PBEsol run on purple plague (AuAl2), Pb_Au, substitution level 1/16 (remark: doubtful) finished: density of states within about 0.4 eV of the Fermi level = 0.289 states/eV per atom
r2SCAN+D3(BJ) run on Se10 Sn2 Ta1 Ti2 in C2/m finished: volume = 24.1 Å³ per atom
HSE06 run on YNb2Al4 in I4/mmm, neutral Al-on-Nb antisite, 28-atom cell, from the pure elements (remark: doubtful: it includes the strain energy of another functional's geometry) finished: defect formation energy = 0.68 eV
vdW-DF2 run on Mn3 Pt1 Rh2 (10-10) in P-3m1, 7.4 Å thick film finished: work function = 4.25 eV
PBEsol run on Co8 Rh1 (100) in I4/mmm, 11.2 Å thick film finished: mean distance to the nearest neighbour = 2.395 Å, distance between the film's outermost nuclei = 9.718 Å, shortest distance between two atoms = 2.312 Å
HSE06 run on Ba2 Hf1 O1 S3 (010) in Immm, 12.4 Å thick film finished: calculated smallest direct gap = 2.318 eV
HSE06 run on Al1 Ir1 Mn1 Nb1 (110) in F-43m, 6.4 Å thick film finished: calculated band gap = 0.00 eV
r²SCAN run on Ag1 O8 P3 in C2/m, Pt_Ag, substitution level 1/4 finished: substitution energy = 2.90 eV